1. SnO2 (P42/mnm) with W on 3.12% of the Sn sites (8.6×10²⁰ cm⁻³), periodic array of neutral dopants, at the undoped r2SCAN lattice, no spin-orbit coupling: DFT (r2SCAN) (remark: not checked against measurements) computed Eg (undoped host) 1.787 eV
2. dissociation of adsorbed WBr into adsorbed W and Br on W(110): rev-vdW-DF2 (remark: this method puts whole depositions too far uphill) energy of reaction with all species adsorbed separately -0.19 eV
3. NH3⁺ + Ga + 2e⁻ fragmentation channel of gas-phase Ga(NH3) under electron ionization: ωB97M-V//ωB97X-D3(BJ) (remark: not checked against measurements) 0 K thermochemical limit for the reaction 10.44 eV
4. substitutional Ag at a lattice site 4.6 Å below the stepped Ir(211) surface: r2SCAN+rVV10 on rescaled rev-vdW-DF2 geometries (remark: the same calculation in rev-vdW-DF2 missed its lab check on pure metals) energy to replace one iridium atom with silver using the elemental solids as reservoirs 1.59 eV
5. amorphous InGaZnO4, H atom (neighbours Zn at 1.74 Å (which has 4 O), In at 2.12 Å (4 O); nearest O at 2.25 and 2.40 Å; H at 2.13 Å) with the most spin in its sphere at an O vacancy holding two H (charge +1; as two H on metals; the missing O was bonded to 2 In, 1 Ga and 1 Zn; nearest metals In at 2.1 Å, Zn at 2.2 Å, Ga at 2.3 Å, In at 2.7 Å and Zn at 3.1 Å): HSE06 on r2SCAN geometries (remark: a learned potential made the glass; the structure isn't a minimum in HSE06; this form is never the stable one in HSE06) atomic s spin population ρs in the PAW sphere 0.249 electrons
6. hydroxylated monoclinic HfO2(-111), with 2.3 terminal OH and 2.3 bridging OH per nm², reaction O-H* + Ti(OiPr)4 → O-Ti(OiPr)3* + iPrOH (first ligand exchange), 1.31 nm² cell: r2SCAN+rVV10 net charge of the reacting H atom from Bader analysis of the transition state 0.64 e, net charge of the reacting Ti atom from Bader analysis of the transition state 2.33 e
7. gas-phase PH3⁺ formation via e⁻ + Ru(CO)2(PH3) → Ru(CO)2 + PH3⁺ + 2e⁻: r2SCAN-D4//ωB97X-D3(BJ) (remark: not checked against measurements) 0 K thermochemical limit for the reaction 11.12 eV
8. amorphous In-Ga-Zn oxide (In:Ga:Zn = 2:1:2), In atom (bonded to 5 O; 3.67 Å from the defect) at an O vacancy (charge +2; the missing O was bonded to 1 Ga and 3 Zn; nearest metals Ga at 1.8 Å, Zn at 2.0 Å, Zn at 2.2 Å, Zn at 2.7 Å and In at 3.6 Å): LAK on r2SCAN geometries (remark: such values missed their lab check, which had only other elements; a learned potential made the glass) C_Q(¹¹⁵In) 211 MHz
9. α-cristobalite SiO2(101) surface with 4.9 single silanols/nm², etch step (*O)3Si(NH2) + HCl(g) → (*O)3SiCl + NH3(g) (HCl replacing NH2), 1.63 nm² surface cell: r2SCAN+rVV10 new Si-Cl bond length in the product 2.04 angstrom
10. gaseous TiMeF2, name: difluoro(methyl)titanium: ωB97X-D3(BJ) Ti–C interatomic distance 2.083 angstrom, Ti–F distance (center to ligand) 1.785 angstrom, smallest carbon–titanium–fluorine angle 116 degrees, largest C–Ti–F bond angle 117 degrees, angle subtended at Ti by two F atoms 126 degrees
11. anatase TiO2 with 1 Ca for Ti and 2 interstitial H in 8 formula units, lowest arrangement found, stress-free: HSE06 on r2SCAN+rVV10 geometries (remark: the same calculation in r2SCAN+rVV10 missed its lab check; these methods wrongly put other TiO2 phases below rutile) energy difference ΔE relative to the rutile structure -78.1 meV per formula unit
12. half-Heusler MgPdSb: TASK (remark: not checked against measurements) ballistic conductance per unit area across the (001) plane 0.648 ×10¹⁵ S/m², ballistic conductance per unit area across the (110) plane 0.639 ×10¹⁵ S/m², ballistic conductance per unit area across the (111) plane 0.672 ×10¹⁵ S/m², ballistic conductance per area, mean over all planes 0.654 ×10¹⁵ S/m²
13. Mo(110)-(2×1) with 0.5 ML of O in threefold hollow sites, C atom (bonded to 3 F and C) of intact adsorbed CF3COOH, surface coverage 0.89 nm⁻²: r2SCAN+rVV10 (remark: at best metastable, as a reacted form is lower) shortest C-F bond distance 1.33 angstrom, largest bond length d(C–F) 1.34 angstrom, d(C–C) 1.54 angstrom, height above the topmost non-hydrogen atom of the adsorbate-free surface 3.0 angstrom
14. dissociation of an isolated MoFCl molecule into MoF and Cl⁻ upon capture of a free electron: B2GP-PLYP-D3(BJ)//ωB97X-D3(BJ) (remark: not checked against measurements) 0 K thermochemical limit for the reaction 0.60 eV
15. Mg and Si co-doped wurtzite AlN (16.7% and 16.7% of cation sites, respectively), (0001) growth plane, -1% biaxial strain, one quasi-random Al32Mg8Si8N48 simulation cell, free of domain walls: DFT (r2SCAN) (remark: not checked against measurements) piezoelectric stress constant e33 1.21 C/m², piezoelectric stress constant e31 -0.62 C/m², piezoelectric stress constant e15 -0.37 C/m², piezoelectric stress constant e31,f of a clamped thin film -0.96 C/m²
16. anatase-type TiO2 containing 1 oxygen vacancy and 2 Ti-site Dy for every 16 formula units, lowest-energy configuration in the search, zero-stress geometry, symmetry P1, a ≤ b along the parent anatase axes, single-domain crystal at constant strain, 0 K: r2SCAN+rVV10 with PBEsol's Born charges and ε∞ (remark: this method missed its lab check; the anatase cell is probably only metastable; functionals disagree on whether it's polar; seems to include a switch that may be irreversible; the cell is polar, so this may be a frozen ferroelectric's response) large-signal permittivity along a over ±1 MV/cm 73.1, a-axis polarisation induced by a field of 1 MV/cm in the less polarisable sense 4.23 μC/cm², energy storage density at 1 MV/cm along the a axis, in the stiffer sense 2.07 J/cm³, induced dipole moment per unit volume along a at 1 MV/cm (softer bias polarity) 8.55 μC/cm², Wst (1 MV/cm, E ∥ a, softer sense) 2.27 J/cm³